Simulation summary

| Crystal | Symmetry | Case | Theory | Remark | Result |
|---|---|---|---|---|---|
| aqueous reaction of HF<sub>2</sub>⁻ with the borosilicate glass model cluster SiF<sub>3</sub>-OB(OH)<sub>3</sub>⁻ to break the Si-O bond | - | 1 M etchant, 3 more waters treated explicitly, associative channel | LC-ωPBE-D3(BJ)/SMD//B3LYP-D4 | this method missed its lab check; continuum solvation is poor at so high a charge | Gibbs free energy of the reactant complex relative to the separated reactants at 25 °C 32.3 kJ/mol; free energy of the Si–F bond-forming transition state TS1 relative to the isolated reactants at 25 °C 41.3 kJ/mol; Gibbs free energy of the first intermediate (adduct) relative to the separated reactants at 25 °C -1.0 kJ/mol; ΔG<sub>TS2</sub> (Si-O bond forming + H transfer, T = 25 °C, relative to the free reactants) 26.2 kJ/mol; second-intermediate free energy referenced to the free reactants (adduct, 25 °C) -1.4 kJ/mol; TS3 free energy referenced to the free reactants (H transfer, 25 °C) -1.9 kJ/mol |
| monoclinic O<sub>2</sub>Zr | - | substitutional Al on the Zr site, charge 0, spin 1/2, about C1 symmetry, nucleus: O with 1 Al at 2.11 Å and 2 Zr at 2.32 to 2.34 Å, with the most spin | DFT-HSE06 | a lower, rearranged state exists | l = 1 component of the spin population in the atom's PAW sphere 0.703 electrons |
| gaseous S2 | - | name: disulfur | ωB97M-V//ωB97X-D3(BJ) | - | S 3p contribution to the orbital occupied by the extra electron at the optimized anion geometry 98 %; rms radius of the anion orbital holding the extra electron after geometry relaxation 1.8 Å |
| amorphous SiO2 with 4.1 OH per nm² | - | tricarbonyl(trimethylenemethane)ruthenium adsorbed on a full inhibitor layer of butyltrihydroxysilane (bound by Si(nBu)(OH)3 + H* → SiC4H11O2* + H2O; 2.8 per nm²), less one molecule per cell,, 1.45 nm² cell | transition-state theory on ωB97M-V//r²SCAN+rVV10 | not checked against measurements; one patch of a glass that a learned potential made; the slab has a lower form; with estimated vibrations | Arrhenius parameter E<sub>a</sub> of molecular desorption at 250 °C 0.60 eV; log10 of the molecular desorption rate constant in s⁻¹ at 150 °C 10.4; log10 of the molecular desorption rate constant in s⁻¹ at 250 °C 11.8; log10 of the molecular desorption rate constant in s⁻¹ at 350 °C 12.7 |
| Si(100)-2×1 with the dangling bond of every dimer atom saturated by one Cl | - | etch step (*Si)2(*SiCl)Si• + COF2(g) → (*Si)2(*SiCl)SiF + COF(g) (the dangling bond taking F from COF2), 1.18 nm² supercell | HSE06-D3(BJ)//r²SCAN+rVV10 with a ωB97M-V cluster correction | r2SCAN+rVV10 missed its lab check on barriers; semilocal DFT tends to lower or remove radicals' barriers | transition state energy E<sub>TS</sub> referenced to the free reactants 1.30 eV; energy barrier for the back reaction from the adsorbed product complex 1.91 eV |
| LaNiIn4 | Cmcm | r2SCAN structure, axes a < c < b | DFT-HSE06 | - | average carrier speed at the Fermi level 7.87 ×10⁵ m/s |
| Si at the Σ7(321)[-111] symmetric tilt GB in fcc Ir | - | taking the place of iridium atoms, 3.62 solute atoms per square nanometre | DFT-r2SCAN | the solute changed the boundary's structure | minimum Si–Ir separation 2.34 Å; QTAIM (Bader) atomic charge of the Si solute 1.57 e; grain boundary expansion relative to the clean boundary, measured along the boundary normal -0.10 Å |
| beta-N<sub>4</sub>Si<sub>3</sub> | - | Al interstitial defect | DD-RSH-CAM | a lower state may be missing; an unsure finite-size correction; a charge may not be stable; the carriers may be the host's own; this method missed its lab check | transition level (4−/5−) above E<sub>v</sub> 6.19 eV; transition level (4−/5−) below E<sub>c</sub> 0.69 eV |